Simulation summary

SiOC(CH₃)(CHC(CH₃)(O)) adsorbed on the Rh(100) surface by rev-vdW-DF2 => minimum adsorbate–surface C–Rh distance 2.20 Å, minimum adsorbate–surface O–Rh distance 2.08 Å, minimum adsorbate–surface Si–Rh distance 2.34 Å, maximum C–C bond distance in the adsorbate 1.52 Å, longest carbon-oxygen bond length in the adsorbate 1.40 Å, length of the O–Si bond in the adsorbed state 1.69 Å